{"formula": "Et2S adsorbed on α-cristobalite SiO2(101) with 4.9 single silanols per nm²", "case": "coverage 0.61 per nm², intact", "xc": "r2SCAN+rVV10", "remark": "this method missed its lab check", "adsorption energy (negative if bound) [eV]": -0.75}